DFT results

PBEsol on rescaled r2SCAN geometries predicts that H at a vacancy trap on the Al sublattice of Ta2AlC [P6_3/mmc] (hydrogen with 3 Ta in its first coordination shell) (remark: not checked against measurements) has an Eb of interstitial H to the vacancy (no ZPE, Eb > 0 for attraction) of 1.16 eV and a trapping energy of interstitial hydrogen at the vacancy (positive if trapping is favourable, including r2SCAN zero-point energy) of 1.11 eV. r2SCAN+rVV10 on rescaled r2SCAN geometries predicts that H bound to a monovacancy in Zr (zirconium) [P6_3/mmc] (hydrogen with 3 Zr in its first coordination shell) has an Eb of interstitial H to the vacancy (no ZPE, Eb > 0 for attraction) of 0.28 eV and a trapping energy of interstitial hydrogen at the vacancy (positive if trapping is favourable, including r2SCAN zero-point energy) of 0.29 eV. PBEsol on rescaled r2SCAN geometries predicts that H at a vacancy trap on the N sublattice of HfN (hafnium(III) nitride) [Fm-3m] (hydrogen with 6 Hf in its first coordination shell) (remark: not checked against measurements) has an Eb of interstitial H to the vacancy (no ZPE, Eb > 0 for attraction) of 1.77 eV and a trapping energy of interstitial hydrogen at the vacancy (positive if trapping is favourable, including r2SCAN zero-point energy) of 1.91 eV. RPBE on rescaled r2SCAN geometries gives H bound to a monovacancy in Ag (metallic silver) [Fm-3m] (hydrogen with 5 Ag in its first coordination shell) an Eb of interstitial H to the vacancy (no ZPE, Eb > 0 for attraction) of 0.20 eV and a trapping energy of interstitial hydrogen at the vacancy (positive if trapping is favourable, including r2SCAN zero-point energy) of 0.19 eV. RPBE on rescaled r2SCAN geometries predicts that H trapped at a vacancy of Ni in Ni2Al3 [P-3m1] (H next to 2 Al) (remark: not checked against measurements) has an Eb of interstitial H to the vacancy (no ZPE, Eb > 0 for attraction) of 0.28 eV and a trapping energy of interstitial hydrogen at the vacancy (positive if trapping is favourable, including r2SCAN zero-point energy) of 0.32 eV. RPBE on rescaled r2SCAN geometries gives H at a vacancy trap on the C sublattice of WC (tungsten monocarbide) [P-6m2] (hydrogen with 6 W and 8 C in its coordination shell) (remark: not checked against measurements) an Eb of interstitial H to the vacancy (no ZPE, Eb > 0 for attraction) of 0.29 eV and a trapping energy of interstitial hydrogen at the vacancy (positive if trapping is favourable, including r2SCAN zero-point energy) of 0.46 eV. RPBE on rescaled r2SCAN geometries gives H trapped at a vacancy of Ta in TaB2 [P6/mmm] (H next to 1 B) (remark: not checked against measurements; the real crystal is probably full of vacancies, unlike this ideal one) an Eb of interstitial H to the vacancy (no ZPE, Eb > 0 for attraction) of 1.07 eV and a trapping energy of interstitial hydrogen at the vacancy (positive if trapping is favourable, including r2SCAN zero-point energy) of 1.09 eV. RPBE on rescaled r2SCAN geometries gives H at a vacancy trap on the Al sublattice of PtAl2 (platinum dialuminide) [Fm-3m] (hydrogen with 1 Pt and 1 Al in its coordination shell) (remark: not checked against measurements) an Eb of interstitial H to the vacancy (no ZPE, Eb > 0 for attraction) of 0.51 eV and a trapping energy of interstitial hydrogen at the vacancy (positive if trapping is favourable, including r2SCAN zero-point energy) of 0.52 eV. RPBE on rescaled r2SCAN geometries gives H bound to a monovacancy in Al (aluminium) [Fm-3m] (hydrogen with 3 Al in its first coordination shell) an Eb of interstitial H to the vacancy (no ZPE, Eb > 0 for attraction) of 0.40 eV and a trapping energy of interstitial hydrogen at the vacancy (positive if trapping is favourable, including r2SCAN zero-point energy) of 0.41 eV. r²SCAN gives H trapped at a vacancy of Mo in MoC [P-6m2] (H next to 1 C) (remark: not checked against measurements) an Eb of interstitial H to the vacancy (no ZPE, Eb > 0 for attraction) of 0.93 eV and an interstitial H–vacancy binding energy including zero-point energy (positive = attractive) of 0.95 eV.